Calculated properties

crystal & symmetry & functional & remark & largest site-resolved magnetic moment [μ_B] & μ_0M_s [T] \\
\hline
Hf12Sn3TaO32 & C2, #5 & r²SCAN & the magnetic order is undecided & 0.16 & 0.02 \\